{"compound": "BBr3···N2H4 precursor complex on the gas-phase protolysis pathway to BBr2NHNH2 + HBr", "system": "singlet", "method": "ωB97X-D3(BJ)", "H–Br separation for the bond created by the reaction [Å]": 2.72, "hydrogen-bromine bond order from Mayer analysis for the bond that the reaction forms": 0.04}
{"compound": "reactant complex of the gas-phase reaction MoO2Br2 + Si(OOH)(OSiH3)3 → MoO2(OOSi(OSiH3)3)Br + HBr", "system": "singlet; second reactant: a molecular model of a hydroperoxide; surface modeled: silica", "method": "ωB97X-D3(BJ)", "H–Br separation for the bond created by the reaction [Å]": 3.94, "hydrogen-bromine bond order from Mayer analysis for the bond that the reaction forms": 0.00}
{"compound": "saddle point for the gas-phase NbBr5 + HCl → NbBr4Cl + HBr protonolysis reaction", "system": "singlet path", "method": "ωB97X-D3(BJ)", "forming H–Br bond length [Å]": 1.65, "Mayer bond index for the forming H-Br bond": 0.50}
{"compound": "transition state of the gas-phase protolysis MoO2Br2 + (CH3)2NNH2 → MoO2(CH3N(CH3)NH)Br + HBr", "system": "singlet path", "method": "ωB97X-D3(BJ)", "forming H–Br bond length [Å]": 1.84, "Mayer bond index for the forming H-Br bond": 0.50}
{"compound": "proton-transfer transition state of the gas-phase ligand exchange TiBr4 + (CH3)3CNH2 → Ti((CH3)3CNH)Br3 + HBr", "system": "singlet path", "method": "ωB97X-D3(BJ)", "forming H–Br bond length [Å]": 1.62, "Mayer bond index for the forming H-Br bond": 0.68}
{"compound": "gas-phase protolysis MoO2Br2 + HN(CH3)2 → MoO2(N(CH3)2)Br + HBr", "method": "ωB97X-D3(BJ)", "newly formed H–Br bond distance in product 2 [Å]": 1.42, "H-Br Mayer BO (bond formed, product 2)": 0.99}
{"compound": "saddle point for the gas-phase TiBr4 + SiH2Cl2 → Ti(SiHCl2)Br3 + HBr silylation reaction", "system": "singlet path", "method": "ωB97X-D3(BJ)", "forming H–Br bond length [Å]": 1.51, "Mayer bond index for the forming H-Br bond": 0.64}
{"compound": "transition state of the gas-phase protolysis MoO2Br2 + HN(CH3)2 → MoO2(N(CH3)2)Br + HBr", "system": "singlet path", "method": "ωB97X-D3(BJ)", "forming H–Br bond length [Å]": 1.61, "Mayer bond index for the forming H-Br bond": 0.70}
{"compound": "entrance-channel complex of the protolysis TiBr4(g) + (CH3)2NNH2(g) → Ti(CH3N(CH3)NH)Br3(g) + HBr(g)", "system": "singlet", "method": "ωB97X-D3(BJ)", "H–Br separation for the bond created by the reaction [Å]": 2.75, "hydrogen-bromine bond order from Mayer analysis for the bond that the reaction forms": 0.00}
{"compound": "BBr3···CH3OH precursor complex on the gas-phase protolysis pathway to BBr2OCH3 + HBr", "system": "singlet", "method": "ωB97X-D3(BJ)", "H–Br separation for the bond created by the reaction [Å]": 2.68, "hydrogen-bromine bond order from Mayer analysis for the bond that the reaction forms": 0.03}
{"compound": "saddle point for the gas-phase TaBr5 + N2H4 → Ta(NH2NH)Br4 + HBr protonolysis reaction", "system": "singlet path, step 2 of 2", "method": "ωB97X-D3(BJ)", "H–Br separation for the bond created by the reaction [Å]": 1.60, "hydrogen-bromine bond order from Mayer analysis for the bond that the reaction forms": 0.72}
{"compound": "the transition state of the gas-phase reaction MoO2Br2 + C6H5OH → MoO2(OC6H5)Br + HBr", "system": "singlet path; second reactant: a molecular model of a phenolic hydroxyl; surface modeled: an oxidised carbon mask, or a resist", "method": "ωB97X-D3(BJ)", "forming H–Br bond length [Å]": 1.59, "Mayer bond index for the forming H-Br bond": 0.65}
{"compound": "transition state of the gas-phase reaction MoO2Br2 + SiH(OSiH3)3 → MoO2(Si(OSiH3)3)Br + HBr", "system": "singlet path; second reactant: a molecular model of a hydride; surface modeled: silica", "method": "ωB97X-D3(BJ)", "remark": "another of the model's groups binds in the highest saddle, which may lie too low", "forming H–Br bond length [Å]": 1.56, "Mayer bond index for the forming H-Br bond": 0.58}
{"compound": "gas-phase formation of Ti(SiCl3)Br3 and HBr from TiBr4 and SiHCl3 by silylation", "method": "ωB97X-D3(BJ)", "newly formed H–Br bond distance in product 2 [Å]": 1.42, "H-Br Mayer BO (bond formed, product 2)": 0.99}
{"compound": "prereaction complex for MoO2Br2(g) + HOSiH2OSiH2OH(g) → MoO2(OSiH2OSiH2OH)Br(g) + HBr(g)", "system": "singlet; path: proton relay through the neighboring OH; second reactant: a molecular model of a pair of neighbouring silanols; surface modeled: silica", "method": "ωB97X-D3(BJ)", "H–Br separation for the bond created by the reaction [Å]": 2.59, "hydrogen-bromine bond order from Mayer analysis for the bond that the reaction forms": 0.03, "H–O separation for the bond created by the reaction [Å]": 3.32, "hydrogen-oxygen bond order from Mayer analysis for the bond that the reaction forms": 0.00}
{"compound": "saddle point for the gas-phase TaBr5 + SiH2Cl2 → Ta(SiHCl2)Br4 + HBr silylation reaction", "system": "singlet path", "method": "ωB97X-D3(BJ)", "forming H–Br bond length [Å]": 1.52, "Mayer bond index for the forming H-Br bond": 0.67}